Simulation summary

| Crystal | Symmetry | Functional | IPA birefringence Δn(0) in the static limit | Long-wavelength refractive index (IPA) |
|---|---|---|---|---|
| orthorhombic BrF$_3$ | Cmc2$_1$ | r²SCAN with independent particles and HSE06's gap, at long wavelengths | 0.490 | 1.71 |